1. diamond(100)-(2×1) with 1 H per dimer carbon (2 per dimer), etch step (*C)2(*CH)CH + HF(g) → (*C)2CHF + *CH2 (HF breaking the C-C dimer bond), 1.01 nm² surface cell: r2SCAN+rVV10 (remark: charges from the smooth valence density) Bader charge of the reacting F atom at the transition state -0.76 e, Bader charge of the reacting H atom at the transition state 0.18 e